RbSrNbO4 (P21/m) was studied in r²SCAN shifted to the HSE06 gap, where its index of refraction along b at a wavelength of 589 nm equals 1.69, its n(589 nm) nearly ⊥ ab equals 1.71 and its principal refractive index at 589 nm (3° from a) equals 1.78.
RhCu2Zn intermetallic (I-4m2, #119) was studied in r²SCAN, where its main component V_zz of the EFG tensor at Rh equals 2.57 ×10²¹ V/m², its EFG asymmetry parameter η at the Rh site equals 0.00, its main component V_zz of the EFG tensor at Zn equals -1.47 ×10²¹ V/m², its EFG asymmetry parameter η at the Zn site equals 0.00, its magnitude of e²qQ/h at the Zn site equals 4.34 MHz and its max. NQR freq. (Zn) equals 1.30 MHz.